DFT results

- NaLiO2 [P-6m2, #187]: RPA@r²SCAN (remark: doubtful: it includes the strain energy of another functional's geometry) alloy formation enthalpy from the P-6m2 parent compounds LiO and NaO 175.2 meV per atom
- WPdNi4 [F-43m, #216], neutral Ni antisite on the Pd site, 24-atom cell: HSE12 density of states within about 0.4 eV of the Fermi energy 0.481 states/eV per atom